formula; case; theory; remark; log10 of the rate constant in s⁻¹ from the adsorbed state at 100 °C; log10 of the rate constant in s⁻¹ from the adsorbed state at 200 °C; log10 of the rate constant in s⁻¹ from the adsorbed state at 300 °C; log10 of the rate constant in s⁻¹ from the adsorbed state at 400 °C
hydroxylated wurtzite ZnO(0001), with 5.6 bridging OH per nm²; reaction O-H* + Zn(iPr)2 → O-Zn(iPr)* + C3H8 (first ligand exchange), 1.08 nm² cell; transition-state theory on HSE06-D3(BJ)//r²SCAN+rVV10; "r2SCAN+rVV10 missed its lab check on barriers; a barrierless path may exist; a lower path may exist; the polar slab has an unscreened field"; 6.5; 7.8; 8.7; 9.3